DFT results

Compound & Space group & System & Theory & Calculated band gap [eV] & experimental value \\
\hline
C₃N₄ & P1 & - & hybrid DFT (HSE06) & 2.76 & - \\
Fe₂O₂BrF & P2₁/m & - & r²SCAN+rVV10 & 1.42 & - \\
CsCl-type CsBr & Pm-3m & - & r²SCAN0 & 6.77 & band gap 7.3 eV \\
CsZnScSe₃ & Cmcm & - & hybrid DFT (HSE06) & 2.64 & - \\
LiHfZr₃Cl₄ & R3̄m & - & hybrid DFT (HSE06) & 0.00 & - \\
LuBiO2Se & P21/m & - & hybrid DFT (HSE06) & 2.70 & - \\
Y4NiPt3 & Pmm2 & no spin & DFT (r2SCAN) & 0.00 & - \\
TiAs2 & P4/nmm & - & DFT (r2SCAN) & 0.00 & - \\